DFT results

r²SCAN+U predicts that YbPuO4 [R-3m] has a volume per atom of 12.3 Å³/atom.